Simulation summary

1. gaseous diethylamine (HNEt2), C atom (bonded to 2 H, N and C; one of 2 alike), isolated molecule: HSE06 ΔSCF on r²SCAN+rVV10 geometries binding energy Eb of the carbon 1s level with respect to the vacuum level on a scale anchored to one measured peak 291.27 eV, EB(C 1s) − EB(C 1s of C bonded to 4 H in gas-phase CH4) 0.43 eV
2. a-Al2O3 (7.2 OH/nm²), C atom (bonded to 3 H and C; one of 2 alike) of intact adsorbed SiH3(NEt2), coverage 0.90 per nm²: PBEsol ΔSCF on r²SCAN+rVV10 geometries (remark: its lab check passed, but had no case like this; one small patch, and a learned potential made the glass; the surface is metastable, as it has a lower form) C 1s core-level binding energy (CLBE, from the surface's pre-adsorption vacuum level, aligned to one measured peak) 290.13 eV
3. clean m-ZrO2(-111), C atom (bonded to H, 2 C and Hf; one of 5 alike) of intact adsorbed HfCp(NMe2)3, coverage 0.75 per nm²: r²SCAN ΔSCF on r²SCAN+rVV10 geometries (remark: its lab check passed, but had no case like this) C 1s core-level binding energy (CLBE, from the surface's pre-adsorption vacuum level, aligned to one measured peak) 289.51 eV
4. gaseous N,N'-dimethylacetamidine (HMe-amd), C atom (bonded to 3 H and C), isolated molecule: RPBE ΔSCF on r²SCAN+rVV10 geometries binding energy Eb of the carbon 1s level with respect to the vacuum level on a scale anchored to one measured peak 290.83 eV, EB(C 1s) − EB(C 1s of C bonded to 4 H in gas-phase CH4) -0.01 eV